Simulation summary

Calculations on the gas-phase reaction Mo(NEtMe)4 → Mo(NHMe)(NEtMe)3 + C2H4 with PBE0-D3(BJ) (remark: not checked against measurements) yield an activation enthalpy at 298 K (one step) of 272.2 kJ/mol and an activation entropy at 298 K and 1 bar (one step) of 8 J/(mol K).
Calculations on the gas-phase reaction AlH3(NMe3) + HF → AlH2F(NMe3) + H2 with ωB97M-V//PBE0-D3(BJ) (remark: not checked against measurements; the reactants first form a complex; the barrier from the reactants' complex may be much higher) yield an activation enthalpy at 298 K (one step, from separated reactants) of -4.8 kJ/mol, a Gibbs energy of activation at 298 K and 1 bar (one step, from separated reactants) of 36 kJ/mol, a Gibbs energy of activation at 500 K and 1 bar (one step, from separated reactants) of 64 kJ/mol and a Gibbs energy of activation at 700 K and 1 bar (one step, from separated reactants) of 93 kJ/mol.
Calculations on the gas-phase reaction Si(CH3)2(N(CH3)2)2 + HOSiH2OSiH2OH → Si(CH3)2(N(CH3)2)(OSiH2OSiH2OH) + HN(CH3)2 (path: proton relay through the neighboring OH; second reactant: a molecular model of a pair of neighbouring silanols; surface modeled: silica) with PW6B95-D3(BJ)//ωB97X-D3(BJ) (remark: not checked against measurements; the direct proton transfer may be lower; a far lower saddle may exist) yield an activation enthalpy at 298 K (from separated reactants, singlet path) of 63.1 kJ/mol.
With ωB97M-V//ωB97X-D3(BJ), we obtain for the gas-phase reaction ZrF₄ + HCOOH → Zr(HCOO)F₃ + HF (remark: this method missed its lab check on activation energies; the saddle lies below the separated products) an activation enthalpy at 298 K (from separated reactants, singlet path) of -13.7 kJ/mol.
Calculations on the gas-phase reaction Zr(NMe2)4 + H2S → Zr(NMe2)3(SH) + HNMe2 with r2SCAN-D4//PBE0-D3(BJ) (remark: not checked against measurements; the reactants first form a complex; the barrier from the reactants' complex may be much higher) yield an activation enthalpy at 298 K (one step, from separated reactants) of -14.7 kJ/mol.
With PW6B95-D3(BJ)//ωB97X-D3(BJ), we obtain for the ligand-exchange pathway from AlCl₃ + SiH₂I₂ to AlCl₂I + SiH₂ClI in the gas phase (remark: not checked against measurements) an activation enthalpy at 298 K (from separated reactants, singlet path) of 24.4 kJ/mol.
With ωB97M(2)//PBE0-D3(BJ), we obtain for the gas-phase reaction Zn(iPr)2 + NH3 → Zn(iPr)(NH2) + C3H8 (remark: not checked against measurements; the barrier from the reactants' complex may be much higher) an activation enthalpy at 298 K (one step, from separated reactants) of 112.2 kJ/mol.
Calculations on the gas-phase reaction Mo(O)HF2 → MoOF + HF with ωB97M(2)//ωB97M-V (remark: not checked against measurements; the saddle lies below the separated products; the products need a change of spin) yield an activation enthalpy at 298 K (one step) of 224.9 kJ/mol.
With r2SCAN-D4//PBE0-D3(BJ), we obtain for the gas-phase reaction Se(iBu)2 → SeH(iBu) + Me2C=CH2 (remark: not checked against measurements) an activation enthalpy at 298 K (one step) of 249.5 kJ/mol.
Calculations on the gas-phase reaction AlMeCl2 + HF → AlMeFCl + HCl with CCSD(T)//PBE0-D3(BJ) (remark: not checked against measurements; the saddle lies below the separated products; the reactants first form a complex; the barrier from the reactants' complex may be much higher) yield an activation enthalpy at 298 K (one step, from separated reactants) of -33.4 kJ/mol.
Calculations on the gas-phase reaction Mo(acac)3 + H2 → MoH(acac)2 + Hacac (acac: acetylacetonato) with PBE0-D3(BJ) (remark: not checked against measurements; the saddle lies below the separated products; oxidative addition wasn't searched) yield an activation enthalpy at 298 K (one step, from separated reactants) of 124.6 kJ/mol and an activation entropy at 298 K and 1 bar (one step, from separated reactants) of -100 J/(mol K).
Calculations on the gas-phase silylation reaction IrCl₃ + Si₂H₆ → Ir(SiH₃)Cl₂ + SiH₃Cl with PW6B95-D3(BJ)//ωB97X-D3(BJ) (remark: not checked against measurements; strong spin-orbit coupling is left out) yield an activation enthalpy at 298 K (from separated reactants, triplet path) of -53.6 kJ/mol.